Within PBEsol, Co2Rh7 (P-31m, trigonal) (remark: not the ground state) is found to have an electronic DOS in a window of about ±0.2 eV centered on the Fermi energy of 1.470 states/eV per atom, a spin polarization around the Fermi energy of 7.34 %, a Hill shear modulus of 152.7 GPa, an aggregate Young's modulus Y (VRH) of 384.9 GPa, an elastic constant C11 of 506.1 GPa and an elastic constant C12 of 178.2 GPa.
Ta2W3 (P4/mmm) was studied in PBEsol, where its electronic DOS in a window of about ±0.2 eV centered on the Fermi energy equals 0.570 states/eV per atom, its Hill shear modulus equals 107.1 GPa, its aggregate Young's modulus Y (VRH) equals 284.5 GPa, its elastic constant C11 equals 439.5 GPa, its elastic constant C12 equals 201.2 GPa and its elastic constant C13 equals 188.7 GPa. In experiments on Ta0.4W0.6 (alloy, Im-3m), the Young's modulus is 290 GPa (polycrystal, powder metallurgy, read from smoothed curve).
As replacing Se in PtSe2TaTe2 (P-3m1, trigonal) (site fraction 1/8) was studied in BEEF-vdW, where its electronic DOS in a window of about ±0.4 eV centered on the Fermi energy equals 0.428 states/eV per atom.
Within HISS, the (11-20) surface of In3Te2 (R-3m) (8.6 Å film) is found to have a vacuum work function of 4.35 eV.
HfS3Se3Sn2 (R3, rhombohedral) was studied in r2SCAN+D3(BJ), where its a-axis lattice constant equals 6.483 angstrom and its c lattice constant equals 18.38 angstrom.
Within r²SCAN, neutral Ir on the La site in FeGe3Ir4La2 (P-4m2, tetragonal) (cell size N_atoms = 30) (remark: not the ground state) is found to have an average outward displacement of the defect's nearest neighbors of -0.053 angstrom and a largest host-atom relaxation distance of 0.116 angstrom.
CrRh3 (I4/mmm, tetragonal) was studied in PBEsol+DMFT, where its maximum long-time d-shell magnetic moment in the paramagnetic phase equals 1.532 μ_B, its max. instantaneous d moment equals 2.575 μ_B and its quasiparticle mass renormalization equals 2.101.
Cs2MgBr3Cl (Immm) was studied in PBEsol, where its static dielectric constant ε0 equals 7.4.
ScZrRh2 (Fm-3m) was studied in PET-OMat-S (machine-learned potential), where its formation enthalpy equals -0.89 eV atom⁻¹.
Within LDA, the (001) surface of Ru2CoAl2 (I4/mmm) (14.0 Å film) is found to have a vacuum work function of 3.40 eV.
an AuGaS2(010) slab (Cc, monoclinic) (thickness t = 4.2 Å) was studied in HSE06, where its γ_surf equals -0.03 J/m².
Within PBEsol, Cl3K (P-1, triclinic) is found to have a volume per atom of 32.0 Å³/atom.
A 2D sheet of Ca2I6Mn (R-3, rhombohedral) (2-layer slab) was studied in HISS, where its electron affinity equals 2.61 eV.
Within PBEsol, Si replacing Al (14-fold site) in Al8Cr4La (C2/m, monoclinic) (site fraction 1/16) is found to have a ΔE_sub of -0.31 eV.
Within HSE06, Al4GaLa3O14Sn (C2, monoclinic) is found to have a mixing enthalpy with respect to P321 La3Ga5SnO14 and P321 La3Al5SnO14 of -0.721 meV per atom.
Within r²SCAN, a Ba3Ge2In2(100) slab (Immm, orthorhombic) (thickness t = 11.2 Å) is found to have an average nearest-neighbor distance ⟨dNN⟩ of 3.080 angstrom, a z_max − z_min of the slab's atomic positions of 9.510 angstrom and a shortest interatomic distance of 2.591 angstrom.